First-principles data

With r²SCAN, we obtain for Ti substituting for Bi in K2InBiBr6 in R3 (1 in 4) a lattice constant a of 8.017 Å, a unit-cell edge length c of 20.50 Å, a mean distance between the dopant and its 6 nearest neighbours of 2.619 Å and a relative change in mean atomic volume of -2.713 %.
Calculations on beryllium at the gallium position in TlSe-type GaInTe2 in I4/mcm, #140 (1 of 8 replaced) with BEEF-vdW (remark: doubtful: it includes the strain energy of another functional's geometry) yield a substitution energy E_sub of 0.78 eV.